Computed values

* Zn2NI (#62): hybrid DFT (HSE06) calculated Eg 3.00 eV
* K3MoO5H (#9): DFT (r2SCAN) formation energy from the elements -2.02 eV/atom
* La2BrClF4 (#160): r2SCAN+D3 crystal density 5.00 g/cm^3, energy relative to the most stable decomposition products 0 meV atom⁻¹
* Cr3Si-type triniobium aluminide: DFT (PBE) cell volume per atom 17.5 Å³ per atom
* WSe2 grown at 1100 °C (anion share 0.5) with Nb at a doping level of 10^20.65 cm⁻³: HSE06 defect energies with mass action log₁₀ of the hole density in cm⁻³ 20.65, log10 dopant solubility [cm^-3] 21.03, supersaturation in energy terms -0.260 eV
* alpha-strontium cyanamide, (100) facet: r2SCAN+rVV10 ionization potential (IP) 4.88 eV
* GaSb grown in a hydrogen ambient (10^−3 bar, 675 °C, anion share 0.85) with Zn at a doping level of 10^20.03 cm⁻³ and given a post-growth anneal at 400 °C: our DFT code (r2SCAN) log₁₀ of the hole density in cm⁻³ 20.03, acceptor level EA 0.0106 eV, supersaturation in energy terms -0.557 eV
* sodium hexachlorostannate(IV) (#148): r2SCAN+rVV10 magnetic moment 0.00 μB per atom
* aluminum Σ5(310) tilt boundary with boron as a segregated impurity: our DFT code (PBE) GB energy 0.040 J/m^2, work of separation W_sep 1.77 J/m^2, segregation energy ΔE_seg for the least favourably bound solute atom -0.720 eV, grain-boundary expansion eGB 0.693 Å
* lanthanum oxyselenide (#139): hybrid DFT (HSE06) calculated minimum direct band gap 3.57 eV
* Na2TeBr6 (#148), (0001) facet, against: CdTe: r2SCAN+rVV10 ionisation potential from a semi-local functional 7.19 eV, depth of the conduction band minimum below the vacuum level in semilocal DFT 4.48 eV
* Sn2Ti4C3 (#166): DFT (r2SCAN) cell volume per atom 13.9 Å³ per atom
* ATS-type BPO4 molecular sieve at 2 bar and 400 K, pure SF6: our DFT code (PBE-D4) intracrystalline diffusion barrier 0.309 RT
* lanthanum scandate (#74): PBEsol, harmonic lowest Γ-point optical phonon frequency (PBEsol, negative if imaginary) 65 cm⁻¹, GGA-PBEsol frequency of the top Gamma-point phonon excluding the LO shift 685 cm⁻¹, lowest phonon frequency at cell-doubling q-points (PBEsol, negative if imaginary) -84 cm⁻¹, GGA-PBEsol frequency of the leading phonon instability (negative, 0 if absent) -84 cm⁻¹, upper edge of the PBEsol phonon spectrum 686 cm⁻¹
* SiMe3(NHMe), 240 °C: our DFT code (PBE-D3) TS energy on the oxide surface 0.29 eV, energy of reaction on the oxide -0.71 eV, log10 of the selectivity toward oxide 8.02
* Ac2SnTe (R-3m): DFT (r2SCAN) formation energy from the elements -1.40 eV/atom
* In2Ba3O5I2 (#139): r2SCAN+rVV10 magnetic moment 0.00 μB per atom
* Si: silicon with 1 C and 3 O added, and 1 Si removed, structure ee8270: our DFT code (PBEsol) energy relative to the initial configuration -1.04 eV
* YIr3B2 (P6/mmm), (10-10) surface: DFT (r2SCAN) surface energy γ 2.32 J/m^2
* ZnPt5P (#123): DFT (r2SCAN) magnetic moment 0.00 μB per atom
* GdCs5O4 (#11): DFT (r2SCAN) crystal density 5.09 g/cm^3, energy relative to the most stable decomposition products -5 meV atom⁻¹, atomization energy per atom 3.68 eV/atom
* CuAlS2 (R3m): HSE06+D3 formation energy from the elements -0.83 eV/atom
* Sc2Au3 (I4/mmm), (001) surface: DFT (r2SCAN) surface energy γ 1.42 J/m^2
* AlHF2 (#2): r2SCAN+rVV10 formation energy from the elements -2.60 eV/atom
* PaCF (R-3m): DFT (r2SCAN) crystal density 9.84 g/cm^3, energy relative to the most stable decomposition products -5 meV atom⁻¹, atomization energy per atom 6.94 eV/atom
* Gd2CI (#166): DFT (r2SCAN) crystal density 7.92 g/cm^3, energy relative to the most stable decomposition products 15 meV atom⁻¹, atomization energy per atom 5.12 eV/atom, DOS(EF) 0.24 per eV per atom
* BAs grown in a hydrogen ambient (10^−2 bar, 900 °C, anion share 1) with Be at a doping level of 10^19.3 cm⁻³ and given a post-growth anneal at 900 °C: VASP (PBEsol) log₁₀ of the hole density in cm⁻³ 19.30, acceptor level EA 0.0454 eV, supersaturation in energy terms -0.266 eV
* LaNaTe2 (#166): r2SCAN+rVV10 crystal density 5.05 g/cm^3, energy relative to the most stable decomposition products -40 meV atom⁻¹, atomization energy per atom 4.23 eV/atom
* 4H-SiC grown at T = 1625 °C with anion share 0.2 and doped with Al to 10^18.4 cm^-3: our DFT code (r2SCAN) (remark: in holes, at the solubility limit) log10 doping limit (cm⁻³) 19.32
* Pd(100) homoepitaxy under +2% strain at 350 K and a deposition rate of 0.02 ML/s: PBE hop and exchange barriers with kinetic Monte Carlo fraction of atoms exchanged into the seed layer 0.0 %
* Ni2TbB2C (#139): DFT (r2SCAN) (remark: 4f moments left out) magnetic moment 0.00 μB per atom
* scandium oxyiodide (#166): r2SCAN+rVV10 cell volume per atom 20.4 Å³ per atom